Computed values

LiICl₂ (#194), at 2 GPa; hybrid DFT (HSE06); strong-absorption onset (α = 10 μm⁻¹) 4.385 eV; spectral reflectance at 589 nm 12.12 %; real part of the complex refractive index at 589 nm 2.068; k (589 nm) 0.005; real part of the complex refractive index at 193 nm 1.131; k (193 nm) 1.123
cubic nitrogen(IV) oxide (#204); rev-vdW-DF2; strong-absorption onset (α = 10 μm⁻¹) 3.553 eV; spectral reflectance at 589 nm 12.56 %; real part of the complex refractive index at 589 nm 2.098; k (589 nm) 0.000; real part of the complex refractive index at 193 nm 0.395; k (193 nm) 1.280
Rb2InBiCl6 (Fm-3m); DFT (PBEsol); strong-absorption onset (α = 10 μm⁻¹) 1.673 eV; spectral reflectance at 589 nm 27.40 %; real part of the complex refractive index at 589 nm 2.619; k (589 nm) 1.154; real part of the complex refractive index at 193 nm 1.456; k (193 nm) 0.581
MgLi₂SiTe₄ (#121); HSEsol; strong-absorption onset (α = 10 μm⁻¹) 2.983 eV; spectral reflectance at 589 nm 19.84 %; real part of the complex refractive index at 589 nm 2.606; k (589 nm) 0.000; real part of the complex refractive index at 193 nm 2.429; k (193 nm) 2.131
post-perovskite MgGeO3 (Cmcm), +2% biaxial strain in the (100) plane; RS-DDH; strong-absorption onset (α = 10 μm⁻¹) 6.378 eV; spectral reflectance at 589 nm 8.339 %; real part of the complex refractive index at 589 nm 1.812; k (589 nm) 0.000; real part of the complex refractive index at 193 nm 2.059; k (193 nm) 0.157; vs experiment: unstrained MgGeO3 (phase not stated): refractive index = 1.741 (at 589 nm, least principal value)
Pb₂Li₂STeF₂ (#99); r2SCAN+rVV10; strong-absorption onset (α = 10 μm⁻¹) 3.033 eV; spectral reflectance at 589 nm 23.66 %; real part of the complex refractive index at 589 nm 2.893; k (589 nm) 0.051; real part of the complex refractive index at 193 nm 1.468; k (193 nm) 1.883
monoclinic indium orthoniobate, +1.5% uniaxial deformation along [010], cell otherwise fixed; GW (G₀W₀@HSE06); strong-absorption onset (α = 10 μm⁻¹) 5.548 eV; spectral reflectance at 589 nm 12.86 %; real part of the complex refractive index at 589 nm 2.118; k (589 nm) 0.000; real part of the complex refractive index at 193 nm 3.057; k (193 nm) 1.247
Y2Ga4ScAlN8 (Amm2), -2% uniaxial strain along [001]; DD-r2SCANH; strong-absorption onset (α = 10 μm⁻¹) 4.297 eV; spectral reflectance at 589 nm 17.10 %; real part of the complex refractive index at 589 nm 2.410; k (589 nm) 0.000; real part of the complex refractive index at 193 nm 2.922; k (193 nm) 1.547
Al₄CO₄ (aluminium tetraoxycarbide) (#36), +1% uniaxial deformation along [100], cell otherwise fixed; r2SCANh; strong-absorption onset (α = 10 μm⁻¹) 5.886 eV; spectral reflectance at 589 nm 7.689 %; real part of the complex refractive index at 589 nm 1.767; k (589 nm) 0.000; real part of the complex refractive index at 193 nm 2.188; k (193 nm) 0.198; vs experiment: unstrained Al4CO4 (orthorhombic): refractive index = 2.01 (at 589 nm, greatest principal value)
In₃GaAl₂As₅P (#8); PBEsol0; strong-absorption onset (α = 10 μm⁻¹) 2.899 eV; spectral reflectance at 589 nm 30.18 %; real part of the complex refractive index at 589 nm 3.412; k (589 nm) 0.284; real part of the complex refractive index at 193 nm 1.962; k (193 nm) 2.533
beta-silver gallate; hybrid DFT (HSE06); strong-absorption onset (α = 10 μm⁻¹) 3.611 eV; spectral reflectance at 589 nm 15.78 %; real part of the complex refractive index at 589 nm 2.292; k (589 nm) 0.220; real part of the complex refractive index at 193 nm 2.002; k (193 nm) 0.553
akimotoite (magnesium metasilicate); mBJ; strong-absorption onset (α = 10 μm⁻¹) 8.984 eV; spectral reflectance at 589 nm 5.545 %; real part of the complex refractive index at 589 nm 1.616; k (589 nm) 0.000; real part of the complex refractive index at 193 nm 1.724; k (193 nm) 0.000; vs experiment: MgSiO3 (enstatite): refractive index = 1.66 (at 589 nm, single listed value)
ordered GeTe₀.₅S₁.₅ (#5), uniaxial strain ε = +1% along [010]; DFT (PBEsol); strong-absorption onset (α = 10 μm⁻¹) 2.058 eV; spectral reflectance at 589 nm 33.73 %; real part of the complex refractive index at 589 nm 3.680; k (589 nm) 0.556; real part of the complex refractive index at 193 nm 1.962; k (193 nm) 1.925
HfTiSi₂C₄ (#156); DFT (r2SCAN); strong-absorption onset (α = 10 μm⁻¹) 1.416 eV; spectral reflectance at 589 nm 30.28 %; real part of the complex refractive index at 589 nm 3.132; k (589 nm) 0.946; real part of the complex refractive index at 193 nm 2.523; k (193 nm) 2.038
naquite (iron monosilicide), biaxially strained by -4.5% in the (110) plane; hybrid DFT (HSE06); strong-absorption onset (α = 10 μm⁻¹) 2.223 eV; k (193 nm) 1.897
InTeO₃H (#2); hybrid DFT (HSE06); strong-absorption onset (α = 10 μm⁻¹) 4.228 eV; spectral reflectance at 589 nm 12.61 %; real part of the complex refractive index at 589 nm 2.101; k (589 nm) 0.000; real part of the complex refractive index at 193 nm 2.272; k (193 nm) 1.050
Li₂AgF₃ (#164), at 1.5 GPa; hybrid DFT (HSE06); strong-absorption onset (α = 10 μm⁻¹) 5.651 eV; spectral reflectance at 589 nm 4.900 %; real part of the complex refractive index at 589 nm 1.569; k (589 nm) 0.000; real part of the complex refractive index at 193 nm 1.769; k (193 nm) 0.420
Zr₂N₂Te (#71), biaxially strained by +2% in the (001) plane; AM05; strong-absorption onset (α = 10 μm⁻¹) 2.208 eV; spectral reflectance at 589 nm 37.67 %; real part of the complex refractive index at 589 nm 4.141; k (589 nm) 0.379; real part of the complex refractive index at 193 nm 2.027; k (193 nm) 1.733
ZnSiP₂ (zinc silicon diphosphide) (#33), uniaxial strain ε = +1.5% along [100]; DFT (PBEsol); strong-absorption onset (α = 10 μm⁻¹) 2.547 eV; spectral reflectance at 589 nm 36.49 %; real part of the complex refractive index at 589 nm 4.050; k (589 nm) 0.082; real part of the complex refractive index at 193 nm 1.432; k (193 nm) 2.769; vs experiment: unstrained ZnSiP2 (I-42d): refractive index = 3.06 (at 900 nm, in the basal plane, 300 K)
CsAgCdTe₂ (#119); WC; strong-absorption onset (α = 10 μm⁻¹) 2.300 eV; spectral reflectance at 589 nm 29.44 %; real part of the complex refractive index at 589 nm 3.335; k (589 nm) 0.339; real part of the complex refractive index at 193 nm 1.092; k (193 nm) 1.800
chalcopyrite CuBSe₂, biaxially strained by -0.5% in the (100) plane; DFT (r2SCAN); strong-absorption onset (α = 10 μm⁻¹) 2.737 eV; spectral reflectance at 589 nm 29.70 %; real part of the complex refractive index at 589 nm 3.396; k (589 nm) 0.002; real part of the complex refractive index at 193 nm 2.722; k (193 nm) 1.709
InAl₃AsSb₃ (#38); TM; strong-absorption onset (α = 10 μm⁻¹) 2.015 eV; spectral reflectance at 589 nm 39.98 %; real part of the complex refractive index at 589 nm 4.352; k (589 nm) 0.600; real part of the complex refractive index at 193 nm 0.804; k (193 nm) 2.229
HfSn₄S₄Se₆ (#156); HSE06+D3(BJ); strong-absorption onset (α = 10 μm⁻¹) 2.498 eV; spectral reflectance at 589 nm 28.98 %; real part of the complex refractive index at 589 nm 3.328; k (589 nm) 0.108; real part of the complex refractive index at 193 nm 2.629; k (193 nm) 2.323
LaCu₂BiO₂Se₂ (#35); M05; strong-absorption onset (α = 10 μm⁻¹) 3.439 eV; spectral reflectance at 589 nm 22.95 %; real part of the complex refractive index at 589 nm 2.839; k (589 nm) 0.000; real part of the complex refractive index at 193 nm 2.740; k (193 nm) 1.140